{"compound": "Cr2Ti6C3N5", "space_group": "P1, triclinic", "system": "point defect V_C^0 (site 2 of 3), periodic cell with 32 atoms", "method": "r²SCAN", "mean outward shift of the defect site's first shell of neighbours [Å]": 0.087, "largest shift of a host atom [Å]": 0.106}
{"compound": "Cu2LaP2", "space_group": "I4/mmm, tetragonal", "system": "(1 0 0) surface, 5.8 Å thick", "method": "r²SCAN+SOC", "calculated band gap [eV]": 0.0}
{"compound": "MnCrV3", "space_group": "Cmcm, orthorhombic", "system": "(0 0 1) surface, 6.1 Å thick", "method": "HSE06", "density of states within about 0.2 eV of the Fermi level [states/eV per atom]": 0.757}
{"compound": "Ag3Mg4", "space_group": "I4/mmm, tetragonal", "system": "(1 0 0) surface, 8.3 Å thick", "method": "HISS", "calculated band gap [eV]": 0.0}
{"compound": "SnTiZr", "space_group": "I4/mmm, tetragonal", "system": "(1 0 0) surface, 4.0 Å thick", "method": "HISS", "remark": "doubtful: it includes the strain energy of another functional's geometry", "surface energy [J/m2]": 1.9}
{"compound": "Cu2MoTi3", "space_group": "P4/mmm, tetragonal", "method": "r²SCAN", "volume [Å³/atom]": 15}
{"compound": "Ga2Cu2S3Te", "space_group": "C2, monoclinic", "system": "point defect Pb_Ga, on 1 of 8 sublattice sites", "method": "HSE06", "remark": "doubtful: a hybrid seldom loses a moment, so this one has probably kept a false state from its start", "calculated widest gap near the Fermi level [eV]": 1.577, "calculated gap between filled and empty levels [eV]": 0.000, "net spin moment of the cell [μB]": 0.000, "largest spin moment on one atom [μB]": 0.000}
{"compound": "MoP", "space_group": "P3m1, trigonal", "system": "point defect Sr_Mo, on 1 of 18 sublattice sites", "method": "r²SCAN", "lattice constant a [Å]": 3.280, "lattice constant c [Å]": 3.205, "mean distance from the doped site to its 6 nearest neighbours [Å]": 2.659, "change in volume per atom [%]": 3.553}